Calculated properties

r²SCAN+SOC gives NiY₂Ge₆(010) surface (Amm2) (5.9 Å thick layer) an electronic density of states near the Fermi level (within about 0.2 eV) of 0.503 states/eV per atom.
r²SCAN+SOC predicts that In₆La₅Sr (Immm) has a calculated band gap E_g of 0.00 eV.
LDA predicts that a two-dimensional (2D) nanosheet of AsSeCl (remark: doubtful) has a CBM depth below vacuum of 4.48 eV.
r2SCAN gives Ir₃Zr₂Mg(110) surface (P4/mmm) (9.3 Å thick layer) a surface energy of 1.58 J/m2.